{"formula": "Au8AgSn2", "sg": "C2/m", "case": "-1.5% uniaxial strain along [100]", "xc": "r²SCAN", "DOS within ~0.4 eV of E_F [states/eV per atom]": 0.279}
{"formula": "Rh6V7", "sg": "R-3m", "xc": "r²SCAN", "remark": "doubtful", "DOS within ~0.4 eV of E_F [states/eV per atom]": 0.937, "DOS spin polarization near E_F [%]": 9.58, "largest local magnetic moment (spin contribution) [Bohr magnetons]": 1.697}
{"formula": "CuSc6TeSe", "sg": "P-62m", "xc": "r2SCAN+SOC", "DOS within ~0.4 eV of E_F [states/eV per atom]": 1.011, "energy relative to the P-6 ordering [meV atom⁻¹]": 1.874}
{"formula": "WTa2Hf3N6", "sg": "P3m1", "case": "uniaxial [11-20] strain of +3%, laterally clamped", "xc": "r²SCAN", "DOS within ~0.4 eV of E_F [states/eV per atom]": 0.327, "strain energy [meV atom⁻¹]": 16.11, "uniaxial stress (tension positive) [GPa]": 15.83}
{"formula": "BiMnO3 (bismuth manganite)", "sg": "C2/c", "case": "FM ordering", "xc": "AM05", "DOS within ~0.4 eV of E_F [states/eV per atom]": 0.153, "DOS spin polarization near E_F [%]": 62.83, "largest local magnetic moment (spin contribution) [Bohr magnetons]": 3.985, "measured": "BiMnO3 (monoclinic perovskite, C2): ordered moment 3.2 μB (for Mn, 20 K, neutron powder diffraction)"}
{"formula": "RhIr3CaSr", "sg": "R-3m", "case": "ordered, space group R-3m, 75% unlike pairs", "xc": "mBEEF", "DOS within ~0.4 eV of E_F [states/eV per atom]": 0.977}
{"formula": "Zr10CrW", "sg": "P-1", "case": "+1.6% biaxial strain in the (001) plane", "xc": "r²SCAN", "DOS within ~0.4 eV of E_F [states/eV per atom]": 1.285, "strain energy [meV atom⁻¹]": 5.538, "average in-plane stress (σ_xx + σ_yy)/2 (tensile > 0) [GPa]": 2.372}
{"formula": "Ni8As2P", "sg": "C2/m", "case": "-1.6% biaxial strain parallel to (001)", "xc": "r²SCAN", "DOS within ~0.4 eV of E_F [states/eV per atom]": 0.531, "strain energy [meV atom⁻¹]": 4.523, "average in-plane stress (σ_xx + σ_yy)/2 (tensile > 0) [GPa]": -4.102}
{"formula": "PuRu2Si2", "sg": "Fmmm", "xc": "optB86b-vdW", "remark": "not the ground state", "DOS within ~0.4 eV of E_F [states/eV per atom]": 1.674, "largest local magnetic moment (spin contribution) [Bohr magnetons]": 4.870}
{"formula": "CrAl2", "sg": "Pnma", "case": "spins alternating (010) planes", "xc": "SOGGA", "DOS within ~0.4 eV of E_F [states/eV per atom]": 0.655, "largest local magnetic moment (spin contribution) [Bohr magnetons]": 1.719, "energy difference ΔE relative to the ferromagnetically initialised solution [meV per Cr atom]": 22.61}
{"formula": "Pt5Ni3", "sg": "P4/mmm", "case": "spins alternating (110) planes", "xc": "vdW-DF2", "DOS within ~0.4 eV of E_F [states/eV per atom]": 1.655, "largest local magnetic moment (spin contribution) [Bohr magnetons]": 0.258}
{"formula": "Mn3Se4", "sg": "P63/m", "case": "spins alternating (0001) planes", "xc": "SCAN", "DOS within ~0.4 eV of E_F [states/eV per atom]": 0.457, "largest local magnetic moment (spin contribution) [Bohr magnetons]": 4.034}
{"formula": "Ni3Pt5Si4", "sg": "I-42m", "case": "I-42m order with 42% unlike pairs", "xc": "LAK", "DOS within ~0.4 eV of E_F [states/eV per atom]": 0.389}
{"formula": "LaY2O4", "sg": "Cmcm", "xc": "vdW-DF-cx", "remark": "doubtful: the average over energy may be far from the value at the Fermi level itself, and can even change the other way", "DOS within ~0.4 eV of E_F [states/eV per atom]": 0.245}
{"formula": "Pd9MnTa2", "sg": "I4/mmm", "case": "ordered, space group I4/mmm, 67% unlike pairs", "xc": "GGA-PBEsol", "remark": "not the ground state", "DOS within ~0.4 eV of E_F [states/eV per atom]": 0.521, "DOS spin polarization near E_F [%]": 5.16, "Hill shear modulus [GPa]": 100.5, "modulus of elasticity (Hill average) [GPa]": 261.3, "Γ-point frequency of the computational cell's topmost phonon branch [cm^-1]": 244.8, "largest local magnetic moment (spin contribution) [Bohr magnetons]": 4.190}
{"formula": "IrTiSi", "sg": "Pnma", "case": "at 5 GPa", "xc": "r²SCAN", "DOS within ~0.4 eV of E_F [states/eV per atom]": 0.597}
{"formula": "Ni9Co2Mn", "sg": "P4/mmm", "case": "at 4 GPa", "xc": "WC", "remark": "doubtful", "DOS within ~0.4 eV of E_F [states/eV per atom]": 1.225}
{"formula": "BaGd2Se3", "sg": "C2/m", "case": "+0.8% biaxial strain in the (100) plane", "xc": "r²SCAN", "DOS within ~0.4 eV of E_F [states/eV per atom]": 0.586, "largest local magnetic moment (spin contribution) [Bohr magnetons]": 7.117, "strain energy [meV atom⁻¹]": 1.161, "average in-plane stress (σ_xx + σ_yy)/2 (tensile > 0) [GPa]": 0.802}
{"formula": "Zn2V3MnO8", "sg": "R-3m", "case": "+1.5% biaxial strain in the (0001) plane", "xc": "GGA-PBEsol", "DOS within ~0.4 eV of E_F [states/eV per atom]": 0.627, "DOS spin polarization near E_F [%]": 74.12, "largest local magnetic moment (spin contribution) [Bohr magnetons]": 3.832, "strain energy [meV atom⁻¹]": 3.743, "average in-plane stress (σ_xx + σ_yy)/2 (tensile > 0) [GPa]": 3.792}
{"formula": "AuZnNi8Sc2", "sg": "P-4m2", "xc": "N12", "DOS within ~0.4 eV of E_F [states/eV per atom]": 0.864}
{"formula": "CrMoSb4", "sg": "Cm", "case": "+2.4% (001) biaxial strain, out-of-plane dimension fixed", "xc": "GGA-PBEsol", "DOS within ~0.4 eV of E_F [states/eV per atom]": 0.547, "largest local magnetic moment (spin contribution) [Bohr magnetons]": 2.179, "strain energy [meV atom⁻¹]": 14.86, "average in-plane stress (σ_xx + σ_yy)/2 (tensile > 0) [GPa]": 4.537}
{"formula": "L12 Pd3Ti", "sg": "Pm-3m", "xc": "r2SCAN+SOC", "remark": "doubtful: the average over energy may be far from the value at the Fermi level itself, and can even change the other way", "DOS within ~0.4 eV of E_F [states/eV per atom]": 0.779}
{"formula": "PtCoMnMg", "sg": "P-42m", "case": "+1% biaxial strain parallel to (100)", "xc": "HSE", "DOS within ~0.4 eV of E_F [states/eV per atom]": 0.384, "DOS spin polarization near E_F [%]": -35.08, "largest local magnetic moment (spin contribution) [Bohr magnetons]": 4.267, "strain energy [meV atom⁻¹]": 1.042, "average in-plane stress (σ_xx + σ_yy)/2 (tensile > 0) [GPa]": 1.147}
{"formula": "PtNiFe6N2", "sg": "P4/mmm", "case": "ordered, space group P4/mmm, 33% unlike pairs", "xc": "GGA-PBEsol", "DOS within ~0.4 eV of E_F [states/eV per atom]": 1.028, "DOS spin polarization near E_F [%]": -45.15, "largest local magnetic moment (spin contribution) [Bohr magnetons]": 2.434, "energy relative to the Fm-3m ordering [meV atom⁻¹]": -3.150}
{"formula": "Sn3Nb2Ge", "sg": "Fdd2", "case": "+2.4% uniaxial deformation along [001]", "xc": "GGA-PBEsol", "DOS within ~0.4 eV of E_F [states/eV per atom]": 0.517, "strain energy [meV atom⁻¹]": 4.960, "uniaxial stress (tension positive) [GPa]": 2.871}
{"formula": "Pt2SnHfS8", "sg": "P2/m", "case": "+2% biaxial strain parallel to (001)", "xc": "r2SCAN+rVV10", "DOS within ~0.4 eV of E_F [states/eV per atom]": 0.184, "strain energy [meV atom⁻¹]": 9.723, "average in-plane stress (σ_xx + σ_yy)/2 (tensile > 0) [GPa]": 3.572}
{"formula": "MnTaSe5", "sg": "P2_1/m", "case": "spin-unpolarized", "xc": "BEEF-vdW", "DOS within ~0.4 eV of E_F [states/eV per atom]": 0.518, "ΔE vs. FM start [meV per Mn atom]": 585.8}
{"formula": "In3Rh", "sg": "P4_2/mnm", "case": "at 2 GPa", "xc": "r²SCAN", "DOS within ~0.4 eV of E_F [states/eV per atom]": 0.285}
{"formula": "PtTaSe4", "sg": "P-3m1", "case": "ordered, space group P-3m1, 0% unlike pairs", "xc": "MS-B86bl", "DOS within ~0.4 eV of E_F [states/eV per atom]": 0.297}
{"formula": "In3Cu12Fe", "sg": "P4/mmm", "xc": "HSE12s", "remark": "doubtful: the run may have ended in a false, metastable or unconverged electronic or spin state", "DOS within ~0.4 eV of E_F [states/eV per atom]": 0.252, "DOS spin polarization near E_F [%]": -11.55, "largest local magnetic moment (spin contribution) [Bohr magnetons]": 3.184}
{"formula": "Au2Pd9Mn", "sg": "P4/mmm", "xc": "BEEF-vdW", "DOS within ~0.4 eV of E_F [states/eV per atom]": 1.099, "DOS spin polarization near E_F [%]": -4.67, "largest local magnetic moment (spin contribution) [Bohr magnetons]": 4.057}
{"formula": "LaSe5", "sg": "Cmcm", "xc": "optB88-vdW", "DOS within ~0.4 eV of E_F [states/eV per atom]": 0.455}